When the P interstitial in corundum-type Ga₂O₃ (in the growth that favours it most, with chemical potentials relative to the elements of -0.71 eV for P) is calculated with r2SCAN with HSE06 band edges + a hydrogenic model with r2SCAN's band mass (remark: a lower state may be missing; not checked against measurements), the ΔEf(q = 0) with the Fermi energy at the VBM is 7.08 eV.
When a C dangling bond (backed by three C, a C on a Si site of the top layer) near the interface of SiO2 on the polar faces of 4H-SiC (model 4) (0.9 Å into the 4H-SiC from interface 1, the Si face, (0001), of 4H-SiC against SiO2, total charge 0, reaction: C• + H2O → C-OH + H) is calculated with LC-ωPBE + transition-state theory with a kT/h prefactor (remark: one path at one site in one model; not checked against measurements), the log₁₀ of the forward reaction rate (s⁻¹) including zero-point energy at 125 °C is -16.1, the log₁₀ of the forward reaction rate (s⁻¹) including zero-point energy at 400 °C is -4.0, the zero-point-corrected log10 of the reverse reaction rate in s⁻¹ at 125 °C is -1.8 and the zero-point-corrected log10 of the reverse reaction rate in s⁻¹ at 400 °C is 4.5.
We ran HISS on an oxygen divacancy in InGaZnO₄ in P2/m, #10 (with its cations ordered, on the O site with 1 Ga + 3 In neighbours at a mean 2.15 Å and the O site with 1 Ga + 3 In neighbours at a mean 2.15 Å, net spin 1 μB at charge +3 and 0 μB at charge +2) (remark: one charge is never the lowest (negative U); an unsure charge correction; such values missed their lab check) and found that its vertical emission energy for recombination of a conduction band electron with the defect in charge state +3 is 0.89 eV, its vertical defect-to-conduction-band transition energy, initial charge +2 is 3.16 eV, its vertical emission energy for radiative hole capture at charge state +2 is 0.88 eV and its vertical photoionization energy for hole emission from charge state +3 is 3.15 eV.
When rutile-type TiO₂ with 1 Si substituted for Ti per 16 formula units (stress-free, space group Fmm2, the ideal rutile cell's axes a ≤ b, single domain at 0 K and fixed strain) is calculated with DFT-PBEsol (remark: the same calculation in r2SCAN+rVV10 missed its lab check; a very soft mode makes the permittivity uncertain along one axis; functionals disagree on whether it's polar; the cell is polar, so this may be a frozen ferroelectric's response; undoped rutile TiO2 comes out much too soft), the avg. static dielectric constant κ is 297, the zero-frequency relative permittivity along a is 174, the b-axis static dielectric constant is 174 and the static dielectric constant along c is 540.